DFT results

With WC, we obtain for the (100) surface of ordered In0.6Ga0.4P (Imm2) (8.0 Å slab) an electron affinity of 4.07 eV.